Q: What does r2SCAN meta-GGA give for diffusion of the pair of substitutional S and a vacancy on Ni sites along the (101) twin boundary in MnP-type NiSi (remark: not checked against measurements)?
A: The E_seg relative to the same defect in bulk NiSi (negative = bound) is -1.82 eV.

Q: What does HSE06 hybrid DFT give for a nitrogen vacancy neighboring aluminum-site scandium (V_N–Sc_Al) in AlN (charge -2, spin 1/2, about C1 symmetry, nucleus: N with 4 Al at 1.85 to 1.98 Å, 3.55 Å from the atom with the most spin)?
A: The ¹⁴N isotropic hyperfine coupling constant is 22.9 MHz, the nitrogen-14 anisotropic hyperfine parameter (A∥ − a)/2 is 2.08 MHz, the ¹⁴N nuclear quadrupole coupling constant is -0.28 MHz, the EFG asymmetry (Vxx − Vyy)/Vzz is 0.23, the net spin within the atom's Voronoi cell is 0.049 electrons and the net s-electron spin within the atom's projector augmented-wave sphere is 0.008 electrons.

Task: estimate the HSE06 hybrid DFT result for Zn on In's site next to a vacancy of In in bixbyite In2O3 [Ia-3] (on the In site with 6 O neighbours at a mean 2.18 Å and the In site with 6 O neighbours at a mean 2.19 Å, net spin 0 μB at charge -2 and 1 μB at charge -3, in a metastable form at charge -2) (remark: one charge is never the lowest (negative U); a lower electronic state was found; the pair isn't bound at some charges; one vibration describes it poorly; such barriers missed their lab check, and real ones can be far lower).
Answer: height of the crossing point above the initial-state minimum in the configuration coordinate diagram, electron capture at q = -2 1.26 eV

Q: What does r²SCAN+rVV10 give for AlN in the flat-layer P6_3/mmc-type hexagonal structure (planarity imposed), with Be on 4.17% and Ti on 4.17% of cation sites (zero external stress, random alloy modelled by one Al44Be2Ti2N48 SQS)?
A: The average Bader charge of Al is 2.53 e, the average Bader charge of Be is 1.75 e, the average Bader charge of Ti is 2.07 e and the average Bader charge of N is -2.48 e.

Task: estimate the DFT (PBEsol) result for a single Sn adatom on α-cristobalite SiO2(101) with 2.4 OSiMe3 and 2.4 OH per nm² (unreacted with the surface) (remark: the same calculation in r2SCAN+rVV10 missed its lab check; an atom lies within the surface; the program warned about an electronic state).
Answer: energy released on adsorbing a free atom from vacuum (positive if exothermic) 0.54 eV

Task: estimate the harmonic transition-state theory on optB88-vdW//rev-vdW-DF2 result for surface step Mo((CH3)3CN)2(NH3)* → Mo((CH3)3CN)2* + NH3*, β-Mo2N(001), Mo/N termination (remark: the same calculation in rev-vdW-DF2 missed its lab check on barriers; the program warned about an electronic state).
Answer: base-10 logarithm of the forward reaction rate constant in s⁻¹ at 200 °C 10.9, base-10 logarithm of the forward reaction rate constant in s⁻¹ at 300 °C 11.5, base-10 logarithm of the forward reaction rate constant in s⁻¹ at 400 °C 11.8 and log10(k_rev/s⁻¹) at 300 °C, per site at unit coverages 5.2

Task: estimate the r²SCAN with semicore states result for an O atom (bonded to 2 In and 2 Zn at 2.03 to 2.23 Å) in amorphous InGaZnO_x (In/Ga/Zn molar ratio 3/2/1) (pristine, quenched model 5) (remark: such values missed their lab check; a learned potential made the glass).
Answer: ¹⁷O quadrupolar coupling constant C_Q -3.48 MHz

Task: estimate the LAK on r²SCAN geometries result for an O atom (bonded to 1 In and 2 Zn; 3.90 Å from the defect) at an O vacancy (charge +2; the missing O was bonded to 3 In and 1 Zn; nearest metals In at 2.3 Å, Zn at 2.4 Å, In at 2.7 Å, In at 2.8 Å and In at 3.0 Å) in amorphous In-Zn-O with In:Zn = 2:1 (remark: such values missed their lab check; a learned potential made the glass; includes a lasting rearrangement of the glass; the sign means little, as η is near 1).
Answer: ¹⁷O quadrupolar coupling constant C_Q 2.05 MHz

Task: estimate the r²SCAN on HSE06 geometries result for zinc-site lithium neighboring a gallium-on-zinc antisite defect (Li_Zn–Ga_Zn) in InGaZnO4 [P2/m, No. 10] (Ga and Zn ordered in rows, charge +1, spin 1/2, about C1 symmetry, nucleus: Ga with 5 O at 1.87 to 2.15 Å, part of the defect, 4.14 Å from the atom with the most spin) (remark: the isotropic part lacks core polarization; in a test radical the isotropic part was over 25% off the all-electron value).
Answer: isotropic hf interaction constant a of ⁶⁹Ga -3.52 MHz and anisotropic part (A∥ − a_iso)/2 of the ⁶⁹Ga hyperfine interaction 0.21 MHz

Q: What does optB88-vdW//rev-vdW-DF2 give for Al–F bond scission in adsorbed Al(N(CH3)2)F on Al-terminated D023-ZrAl3(110), giving Al(N(CH3)2)* + F* (remark: the same calculation in rev-vdW-DF2 missed its lab check)?
A: The energy barrier for the surface reaction from the adsorbed initial state is 0.71 eV.

Q: What does r²SCAN ΔSCF on r²SCAN+rVV10 geometries give for a surface O atom (bonded to H and 2 Zr; donating an H bond to Cl; 0.3 Å below the adsorbate-free surface's top heavy atom) beside intact adsorbed BCl3 on surface-hydroxylated m-ZrO2(-111) (4.5 OH_br/nm²) (areal coverage of 0.75 per square nanometer) (remark: its lab check passed, but had no case like this; a bond of the surface opens)?
A: The O 1s binding energy (referenced to the vacuum level of the adsorbate-free surface, calibrated to one measured line) is 535.59 eV, the O 1s chemical shift referenced to the substrate's own O 1s line is 0.93 eV, the initial-state contribution to the substrate-referenced oxygen 1s binding-energy shift is 0.07 eV and the final-state (screening) contribution to the O 1s binding energy shift from the substrate line is 0.86 eV.

Task: estimate the r²SCAN ΔSCF on r²SCAN+rVV10 geometries result for a C atom (in C6H18N3Ti; bonded to 3 H and N; one of 6 alike) of the adsorbed product of the step Ti(NMe2)4 → Ti(NMe2)3* + NMe2* on pristine GaAs(110) (areal coverage of 0.74 per square nanometer) (remark: not checked against measurements; the product may have lower forms).
Answer: core-level C 1s binding-energy shift relative to C bonded to 3 H and N in gaseous Ti(NMe2)4, a mean over 8 such atoms 0.00 eV, initial-state part of the C 1s shift (relative to C bonded to 3 H and N in gaseous Ti(NMe2)4, a mean over 8 such atoms) 1.57 eV and final-state (screening) part of the C 1s shift (relative to C bonded to 3 H and N in gaseous Ti(NMe2)4, a mean over 8 such atoms) -1.57 eV